Zn2GaAl (C2/m), at 12 GPa | HISS | calculated bandgap 0.00 eV
PtAuBi3 (P21/m) | HISS | density of states N(E) averaged over approximately EF ± 0.2 eV 0.333 states/eV per atom
Hg4SSe3 (Cm) | MACE-MPA-0 (machine-learned potential) | V/N 30.1 Å³/atom
rhombohedral NaAg2InCl6 (#146), under biaxial strain of -4.5% in the (0001) plane | r2SCAN | calculated minimum direct band gap 2.235 eV
rhombohedral Ba3Zn3SbAs2H3 (#146) | r2SCAN | min. optical phonon freq. at Γ (imag. as negative) 71.47 1/cm | average electronic part of the relative permittivity 9.705 | orientationally averaged refractive index in the long-wavelength limit 3.115
Na2N3Br (P4/mbm) | r2SCAN (remark: doubtful) | hole effective mass (harmonic mean over directions) 1.308 m₀
YLaCu (Cmcm) | PBEsol | density of states N(E) averaged over approximately EF ± 0.2 eV 1.284 states/eV per atom | G_VRH 17.22 GPa | Hill Young's modulus EH 46.00 GPa | Poisson's ratio (Voigt–Reuss–Hill average) 0.335 | aggregate compressional wave velocity VP 3.352 km/s | transverse wave speed cT in a polycrystalline solid 1.668 km/s
AgCuAl2Te4 (I-42m) | SCAN | V/N 28.5 Å³/atom
hexagonal TiAg3 (#194), under biaxial strain of -1% in the (0001) plane | r2SCAN (remark: doubtful; without LO-TO splitting) | ω_max(Γ) 204 1/cm
CdI2-type SiS2 (P-3m1), -1% uniaxial strain along [11-20] | optB88-vdW | calculated minimum direct band gap 1.964 eV
orthorhombic Eu2CdBi2 (#36) | PET-OMat-S (machine-learned potential) | formation enthalpy -0.68 eV per atom
tetragonal TiVGe (#139) | LDA (remark: doubtful: it includes the strain energy of another functional's geometry) | formation enthalpy -0.62 eV per atom
BaWF6 (Fm-3m), +2% uniaxial strain along [001], other dimensions held | SevenNet-l3i5 (machine-learned potential) | min. optical phonon freq. at Γ (imag. as negative) 31.09 1/cm
La2LiZnSi2 (P-6m2) | PET-OMAD-S (machine-learned potential) | min. optical phonon freq. at Γ (imag. as negative) 45.93 1/cm
cubic Ti6InPb (#200) | r2SCAN+rVV10 | V/N 18.1 Å³/atom
monoclinic Ge2PN3 (#4) | PBEsol (remark: doubtful) | V/N 11.4 Å³/atom